First-principles data

compound, case, functional, remark, shortest O–Zn bond length [angstrom], longest O–Zn bond length [angstrom], length of the O-Ga bond to the adsorbed species [angstrom]
"ZnO(0001) (wurtzite, hydroxylated, 5.6 bridging OH/nm²)", "surface O atom (bonded to 2 Zn, and to Ga of the adsorbate; 0.2 Å above the adsorbate-free surface's top heavy atom) beside the adsorbed product of the step O-GaEt2* + H2O → O-GaEt(OH)* + C2H6 (earlier: GaEt3 binds at O-H and loses Et as C2H6), coverage 0.92 per nm²", r2SCAN+rVV10, the slab has an unscreened polarization field; the product may have lower forms, 1.96, 2.12, 1.81